{"formula": "ScCoTiSi2", "sg": "C2/m", "case": "+2% biaxial strain in the (100) plane", "xc": "GGA-PBEsol", "atomic volume [Å³/atom]": 14.9}
{"formula": "Ta3Fe", "sg": "Pm-3n", "xc": "OFR2", "atomic volume [Å³/atom]": 15.9}